Simulation summary

CaGeS<sub>2</sub> (space group Pmc2<sub>1</sub>) by r²SCAN → E(VB) − E(VB−1) 0.05 eV
CsIn<sub>7</sub>S<sub>9</sub> (space group Pmmn) by r2SCAN+rVV10 → E(VB) − E(VB−1) 0.00 eV
CeCdI<sub>6</sub> (space group P-31m) by r2SCAN+rVV10 → E(VB) − E(VB−1) 0.25 eV
C<sub>18</sub>H<sub>13</sub>NO (space group C2/c) by r2SCAN+rVV10 → E(VB) − E(VB−1) 0.00 eV
Rb2GeBr4 (space group I4/mmm) by r2SCAN+rVV10 → E(VB) − E(VB−1) 1.95 eV
C<sub>6</sub>H<sub>4</sub>Ag<sub>2</sub>N<sub>2</sub>O<sub>5</sub> (space group P2<sub>1</sub>/c) by r2SCAN+rVV10 → E(VB) − E(VB−1) 0.00 eV
IrPTe (space group Pca2<sub>1</sub>) by r²SCAN → E(VB) − E(VB−1) 0.00 eV
Sr<sub>2</sub>NdPaS<sub>6</sub> (space group P2<sub>1</sub>/c) by r2SCAN+rVV10 → E(VB) − E(VB−1) 0.00 eV